Calculated properties

1. the gas-phase reaction ZnMe(OtBu) → ZnMe + OtBu: PBE0-D3(BJ) R(Zn-O_LG) in the reactant, LG = leaving group 1.769 Å, sum of Wiberg-Mayer bond orders to the leaving ligand 0.41, reciprocal of the compliance constant of the bond that breaks 334 N/m, net charge on the dissociating ligand in the undissociated reactant from Bader analysis -0.64 e, non-ZPE-corrected dissociation energy to fragments in their unrelaxed geometries 373 kJ/mol
2. the gas-phase reaction ZnCl(OCH2CF3) → ZnCl + OCH2CF3: PBE0-D3(BJ) R(Zn-O_LG) in the reactant, LG = leaving group 1.774 Å, sum of Wiberg-Mayer bond orders to the leaving ligand 0.42, reciprocal of the compliance constant of the bond that breaks 325 N/m, net charge on the dissociating ligand in the undissociated reactant from Bader analysis -0.65 e, non-ZPE-corrected dissociation energy to fragments in their unrelaxed geometries 361 kJ/mol
3. gas-phase reaction ZnMe(OMe) → ZnMe + OMe: PBE0-D3(BJ) R(Zn-O_LG) in the reactant, LG = leaving group 1.765 Å, sum of Wiberg-Mayer bond orders to the leaving ligand 0.40, reciprocal of the compliance constant of the bond that breaks 344 N/m, net charge on the dissociating ligand in the undissociated reactant from Bader analysis -0.66 e, non-ZPE-corrected dissociation energy to fragments in their unrelaxed geometries 364 kJ/mol